DFT results

## Na₂UCl₆ (space group P4₂/mnm)
hybrid DFT (HSE06) results
theoretical band-gap energy: 3.15 eV

## LiCrV(P₂O₇)₂ (space group P1)
r²SCAN+U results
theoretical band-gap energy: 1.06 eV

## Ti₂Te (space group Pnnm)
DFT (r2SCAN) results
theoretical band-gap energy: 0.00 eV

## TlCdGaF6 (space group Imma)
hybrid DFT (HSE06) results
theoretical band-gap energy: 5.68 eV

## RbCeZn₂Br₈ (space group R-3)
hybrid DFT (HSE06) results
theoretical band-gap energy: 4.16 eV

## CoSb2-type IrN₂
GW (G0W0@r²SCAN) results
theoretical band-gap energy: 0.92 eV

## SrMgPd₂Ga (space group I-4m2)
DFT (r2SCAN) results
theoretical band-gap energy: 0.00 eV

## Ba3ZnO (space group Pm-3m)
r²SCAN+rVV10 results
theoretical band-gap energy: 0.00 eV

## Ru₆Ga₅Al (space group Cmmm)
DFT (r2SCAN) results
theoretical band-gap energy: 0.00 eV

## K₈CaSe₆ (space group I-42m)
hybrid DFT (HSE06) results
theoretical band-gap energy: 0.00 eV

## Na₂LaAcSe₄ (space group P2/m)
hybrid DFT (HSE06) results
theoretical band-gap energy: 2.90 eV

## Au₃Al (space group Pmmn)
hybrid DFT (HSE06) results
theoretical band-gap energy: 0.00 eV